First-principles data

- strontium- and hafnium-codoped wurtzite GaN, with 25% and 25% of cation sites occupied, respectively, stress-free, one quasi-random Ga24Sr12Hf12N48 cell: GGA-PBEsol (remark: not checked against measurements) vL along c at constant D 5.06 km s⁻¹